Simulation summary

Compound & Theory & Remark & Relative stability of substitutional Cl (energy above the lowest-energy Cl state there) [eV] & ΔE(Cl_Cu–V_Cu) vs. the lowest-energy Cl configuration there [eV] & Energy of the Cl interstitial/interstitialcy relative to the lowest-energy Cl configuration there [eV] \\
\hline
chlorine diffusion along the Σ11 (113)[1$\bar{1}$0] symmetric tilt grain boundary in face-centered cubic copper & PBEsol & the same calculation in r2SCAN missed its lab check & 0.00 & 0.30 & 1.35 \\